DFT results

Within DFT-LDA, SrNiF4 [Cmc21] (remark: not the ground state) is found to have a magnetization M of 0.33 Bohr magnetons per atom.
Cd8 S6 Se1 Te1 [Pm, No. 6] was studied in HSE06 hybrid DFT, where its theoretical electronic band gap equals 1.06 eV.
A Ta dopant on a Cu site in Cu3Au-type PdCu$_3$ (substitution level 1/24) was studied in MACE-MPA-0 (machine-learned potential), where its substitution energy E$_{sub}$ equals 0.05 eV.
Within r2SCAN meta-GGA, Mo1 S2 Se2 Ti1 [P3m1, No. 156] is found to have a D(E) averaged from about 0.4 eV below to about 0.4 eV above E$_F$ of 0.262 states/eV per atom.
A thin (010)-oriented layer of Ni1 Yb1 (around 10 angstroms thick, outermost nickel swapped out for copper) was studied in r2SCAN meta-GGA, where its D(E) averaged from about 0.2 eV below to about 0.2 eV above E$_F$ equals 0.519 states/eV per atom.
I substituting for Se (site 1 of 5) in Nb2W2S3Se5 [Pm] (1 in 10) was studied in rVV10, where its D(E) averaged from about 0.4 eV below to about 0.4 eV above E$_F$ equals 0.412 states/eV per atom.
The (100) facet of Ag2 Ca1 Sn1 [Pmmn, No. 59] (d$_{slab}$ = 12.2 Å) was studied in DFT (PBEsol), where its D(E) averaged from about 0.2 eV below to about 0.2 eV above E$_F$ equals 0.369 states/eV per atom.
Within HSE06 hybrid DFT, a thin (110)-oriented layer of Cu2 La1 (around 13 angstroms thick, outermost copper swapped out for gold) is found to have a theoretical electronic band gap of 0.00 eV.
Within PBEsol+DMFT, Co substituting for Ni in Sr2NiCuSb2 [P-6m2] (1 in 4) is found to have a highest long-lived on-site d-electron moment in the paramagnetic (PM) phase of 1.739 μ_B and a maximum equal-time d-shell moment of 1.862 μ_B.
La2YNi [P4mm] was studied in DFT (PBEsol), where its lowest zone-center optical phonon frequency (negative if imaginary) equals 49.68 cm⁻¹.
Within r2SCAN meta-GGA, a neutral Nb-on-Hf antisite (site 1 of 3) in Hf3NbC2Si2 [P3m1] (32-atom cell, from the pure elements) is found to have an E$_f$ of 0.40 eV.
tantalum diboride (TaB$_2$) [I4$_1$/amd, No. 141] was studied in DFT (PBEsol), where its stiffness matrix element C33 equals 653.8 GPa, its stiffness matrix element C44 equals 223.9 GPa, its Voigt-Reuss-Hill Poisson ratio ν$_{VRH}$ equals 0.224, its polycrystalline longitudinal elastic wave velocity v$_l$ equals 7.011 km/s, its aggregate shear-wave velocity V$_S$ equals 4.182 km/s and its Debye temperature from elastic constants equals 662.0 K. Measurements on TaB2 (P6/mmm) find a Debye temperature of 452 K (calorimetric, low temperature, acoustic modes only convention, low-temperature heat capacity).
Within r2SCAN meta-GGA, the (100) facet of Br1 Cs2 I3 Pb1 [Immm, No. 71] (d$_{slab}$ = 8.8 Å) is found to have a γ$_{surf}$ of 0.13 J m⁻².
Within r2SCAN meta-GGA, Cu2 Li1 Se4 Ta1 [P$\bar{4}$2m, No. 111] is found to have a lattice constant a of 5.660 Å and a lattice parameter c of 6.253 Å.
The (001) facet of Bi1 In2 Te1 [Cmcm, No. 63] (d$_{slab}$ = 12.3 Å) was studied in r2SCAN+D4 (remark: doubtful: the gap is so narrow that the bands may be crossed or inverted), where its theoretical direct band gap equals 0.090 eV.
Within r2SCAN meta-GGA, H2 Se1 Zr1 [R3m, No. 160] is found to have a mean atomic volume of 12.4 Å^3/atom.
A neutral Sc vacancy in In8 Ni1 Sc2 [P4/mmm, No. 123] (simulation box of 33 atoms) was studied in DFT (PBEsol), where its D(E) averaged from about 0.4 eV below to about 0.4 eV above E$_F$ equals 0.411 states/eV per atom.
Within DFT (PBEsol), the (11$\bar{2}$0) facet of Al2 Cu1 Ti1 [R$\bar{3}$m, No. 166] (d$_{slab}$ = 5.6 Å) is found to have a D(E) averaged from about 0.2 eV below to about 0.2 eV above E$_F$ of 0.787 states/eV per atom.
Within HSE06 hybrid DFT, the (100) facet of Al2 Hf1 Ti2 [P4/mbm, No. 127] (d$_{slab}$ = 7.4 Å) (remark: doubtful: it includes the strain energy of another functional's geometry) is found to have a γ$_{surf}$ of 2.13 J m⁻².
Within r2SCAN+rVV10, Cs3RbSc4S8 [R3m] is found to have an effective mass of electrons of 0.63 mₑ.
The (11$\bar{2}$0) facet of Cd1 Hg3 S2 Te2 [R3m, No. 160] (d$_{slab}$ = 6.6 Å) was studied in r2SCAN meta-GGA, where its γ$_{surf}$ equals 0.19 J m⁻².
A C dopant on an O site (site 8 of 8) in silica (SiO$_2$) [C2/m, No. 12] (substitution level 1/24) was studied in HSE12s, where its theoretical max. energy gap near E$_F$ equals 4.476 eV, its theoretical gap between the highest occupied and lowest unoccupied levels equals 4.476 eV, its cell spin magnetic moment equals 2 μ_B and its highest spin moment of any atom equals 1.024 μ_B. When undoped SiO2 (phase not stated) is measured, the band gap is 9.0 eV (300 K).
Co2 Hf5 Sb1 [Fmmm, No. 69] was studied in AM05, where its D(E) averaged from about 0.4 eV below to about 0.4 eV above E$_F$ equals 1.028 states/eV per atom.
Within EAM (force field), Al3 Ti5 [Fmmm, No. 69] is found to have a mean atomic volume of 17.6 Å^3/atom.
Ca2 Hg2 S7 Zn3 [Cm, No. 8] was studied in vdW-DF2, where its theoretical electronic band gap equals 1.25 eV.
Within r2SCAN meta-GGA, the (100) surface of CaNiRuGe2 [I-4m2] (8.0 Å film) is found to have a D(E) averaged from about 0.2 eV below to about 0.2 eV above E$_F$ of 0.471 states/eV per atom.
Within optB88-vdW, a neutral Se vacancy (site 1 of 5) in a sheet of Hf2TaSSe5 (27-atom cell) is found to have a workfunction of 5.08 eV.
Mo1 Ta2 W1 [P4mm, No. 99] was studied in EAM (force field), where its mean atomic volume equals 16.8 Å^3/atom.
Within r2SCAN+D3(BJ)-ATM, the (001) facet of K2 Na2 O4 Th1 [C2/m, No. 12] (d$_{slab}$ = 7.1 Å) is found to have a γ$_{surf}$ of 0.43 J m⁻².
La4 Mg3 Sc1 [P4/mmm, No. 123] was studied in HSE12s, where its theoretical electronic band gap equals 0.00 eV.
Within DFT-LDA, Co substituting for Mn in TaMnIrRh [I-4m2] (1 in 8) is found to have a D(E) averaged from about 0.4 eV below to about 0.4 eV above E$_F$ of 0.914 states/eV per atom, a near-E$_F$ spin polarization of 3.88 %, a cell spin magnetic moment of 0.966 μ_B and a highest spin moment of any atom of 2.830 μ_B.
Hg4Zn4SeSTe6 [P1] was studied in PET-OMat-S+D3(BJ) (machine-learned potential), where its mean atomic volume equals 29.7 Å^3/atom.